First-principles data

With r2SCAN, we obtain for ordered Ga$_{0.8}$Al$_{0.2}$P$_{0.4}$As$_{0.6}$ [No. 44] (remark: doubtful) an extinction coefficient at 589 nm of 0.123. With TPSS, we obtain for the Hf-Ag compound HfAg$_5$ [No. 123] (remark: doubtful) an extinction coefficient at 589 nm of 3.901. Calculations on the Li-Hf-Pt-Ga compound LiHfPtGa [No. 216] with r2SCAN (remark: doubtful: two programs disagree under PBEsol) yield an extinction coefficient at 589 nm of 0.016, a refractive index at 193 nm of 1.914 and an extinction coefficient at 193 nm of 2.930. Calculations on ordered AgCNTe$_{0.75}$S$_{0.25}$ [No. 6] (+4.5% (001) biaxial strain, out-of-plane dimension fixed) with Hartree-Fock (remark: doubtful) yield an extinction coefficient at 589 nm of 0.000. With PBEsol, we obtain for Hg$_2$ZnSeTe$_2$ [No. 156] (external pressure of 6 GPa) (remark: doubtful: two programs disagree under PBEsol) an extinction coefficient at 589 nm of 1.235. Calculations on the platinum thallium fluoride PtTl$_2$F$_6$ [No. 164] with r2SCANh yield an extinction coefficient at 589 nm of 0.000. With PBEsol, we obtain for Sr$_2$Ca$_2$AsBiO [No. 107] (+3% (110) biaxial strain) (remark: doubtful) an extinction coefficient at 589 nm of 0.899. Calculations on the Ru-Co-Al compound Ru$_3$Co$_2$Al$_5$ [No. 10] with r2SCAN (remark: doubtful: two programs disagree under PBEsol) yield an extinction coefficient at 589 nm of 2.389. With r2SCAN, we obtain for Hf$_3$NbC$_2$Si$_2$ [No. 187] (remark: doubtful: two programs disagree under PBEsol) an extinction coefficient at 589 nm of 2.813. With PBEsol, we obtain for Ti2TaVN2 [P4mm] (remark: doubtful: two programs disagree under PBEsol) an extinction coefficient at 589 nm of 3.137 and an extinction coefficient at 193 nm of 2.237. With r2SCAN, we obtain for In4Al2Sb3As3 [P-4m2] (-1.2% biaxial strain in the (001) plane) (remark: doubtful) an extinction coefficient at 589 nm of 0.736. Calculations on the sodium tantalum vanadium sulfide Na$_2$TaVS$_4$ [No. 189] with r2SCAN (remark: doubtful: two programs disagree under PBEsol) yield an extinction coefficient at 589 nm of 2.073.